Simulation summary

Nb<sub>4</sub>Ti<sub>4</sub>Si<sub>5</sub>Ge<sub>3</sub> in Pm | MS-B86bl | average DOS within approximately ±0.4 eV of the Fermi level: 0.511 states/eV per atom
hafnium sulfide Hf<sub>2</sub>S in P6<sub>3</sub>/mmc, Y<sub>Hf</sub> defect, site fraction 1/16 | vdW-DF-C09 | average DOS within approximately ±0.4 eV of the Fermi level: 0.418 states/eV per atom
europium gold germanide EuAu<sub>2</sub>Ge<sub>2</sub> in I4/mmm | TM | average DOS within approximately ±0.4 eV of the Fermi level: 1.556 states/eV per atom | spin polarization ratio near the Fermi energy: 80.56 % | maximum site-projected spin moment: 6.408 μB
hafnium germanide HfGe<sub>2</sub> in C2/c, Ga<sub>Ge</sub> defect (6-fold site), site fraction 1/20 | GGA-PBEsol | average DOS within approximately ±0.4 eV of the Fermi level: 0.261 states/eV per atom